r²SCAN predicts that CsVAs2O7 (space group C2) (+3% isotropic strain within the (010) plane) has a maximum first-shell bond length around vanadium of 2.145 Å and an out-of-plane strain ε_⊥ for the (010) orientation of -2.073 %.